First-principles data

## AlSb (F-43m) with S on 3.12% of the Sb sites (5.4×10²⁰ cm⁻³), periodic array of neutral dopants, at the undoped r2SCAN+rVV10 lattice
r²SCAN results
remark: not checked against measurements
⟨Δa/a⟩ expected on full cell relaxation: -0.299 %
linear lattice strain per unit dopant concentration: -5.58 Å³
theoretical band gap change due to dopant-induced lattice strain alone: -0.012 eV